Computed values

1. InGaSe2 (P3m1, no. 156), nanosheet, 1L: PBEsol+D3 calculated band gap 1.54 eV
2. Sc2MnS4 (C2/m), Au substituting for Mn, 1 in 4: mBEEF net spin moment of the cell 4.008 μB, largest spin moment on one atom 4.439 μB
3. Cd3SSe2 (P31m, no. 157), P-on-Se substitution (P_Se) (site 2 of 2), 1 in every 12 substituted: HSE06 hybrid DFT (remark: doubtful: it includes the strain energy of another functional's geometry) substitution energy 2.93 eV
4. NbRh (P4/mmm): AM05 density of states within about 0.4 eV of the Fermi level 0.856 states/eV per atom
5. Cd3Zn2S5 (C2, no. 5), (100) surface, 13.4 Å thick film: HSE06 hybrid DFT mean distance to the nearest neighbour 2.343 Å, distance between the film's outermost nuclei 13.52 Å, shortest distance between two atoms 2.132 Å
6. CsCuCdSeS (C2/m, no. 12): r2SCAN meta-GGA volume 28.8 Å³ per atom
7. SrTa2V2O11 (Cm), Nb substituting for Ta (site 2 of 2), 1 in 4: N12 calculated widest gap near the Fermi level 2.547 eV, calculated gap between filled and empty levels 2.547 eV
8. weissbergite (thallium antimony disulfide) (P-1, no. 2), Te-on-S substitution (Te_S) (site 4 of 4), 1 in every 16 substituted: PET-OMat-S (machine-learned potential) substitution energy 0.42 eV
9. ScCu2O4 (I41/a, no. 88), neutral Cu vacancy (V_Cu), 28-atom supercell: BEEF-vdW density of states within about 0.4 eV of the Fermi level 0.279 states/eV per atom, spin polarisation near the Fermi level 3.84 %, net spin moment of the cell 0.251 μB, largest spin moment on one atom 0.081 μB
10. Mg2AuSn (P4/mmm), (110) surface, 9.2 Å film: HSE06 hybrid DFT calculated band gap 0.00 eV
11. TiCoSi (P-62m, no. 189): HSE12s (remark: doubtful: the average over energy may be far from the value at the Fermi level itself, and can even change the other way) density of states within about 0.4 eV of the Fermi level 0.319 states/eV per atom
12. Ga6Sn (P4/nbm), (100) surface, 8.6 Å film: HSE03 (remark: doubtful: it includes the strain energy of another functional's geometry) surface energy 0.57 J/m²